First-principles data

According to PBEsol, PtRu in P$\bar{3}$m1, no. 164 has a product of resistivity and electron mean free path in the ab plane of 4.243 10⁻¹⁶ Ω m² and a ρλ figure of merit for c-axis transport of 7.754 10⁻¹⁶ Ω m².

At the r²SCAN level, InTa$_{3}$ in P4/mmm, no. 123 (+1.6% [001] uniaxial strain) shows a product of resistivity and electron mean free path in the ab plane of 13.20 10⁻¹⁶ Ω m², a ρλ figure of merit for c-axis transport of 33.62 10⁻¹⁶ Ω m², an energy relative to the unstrained structure of 2.062 meV/atom and an axial stress under uniaxial loading (tensile positive) of 2.264 GPa.

At the r²SCAN level, GeInTe$_{2}$ in R$\bar{3}$m, no. 166 (-1.5% (0001) biaxial strain) shows a product of resistivity and electron mean free path in the ab plane of 17.51 10⁻¹⁶ Ω m², a ρλ figure of merit for c-axis transport of 16.68 10⁻¹⁶ Ω m² and an average in-plane stress (tensile positive) of -1.160 GPa.

At the r²SCAN level, Rh2CuAl in P4/mmm shows a product of resistivity and electron mean free path in the ab plane of 8.897 10⁻¹⁶ Ω m² and a ρλ figure of merit for c-axis transport of 7.106 10⁻¹⁶ Ω m².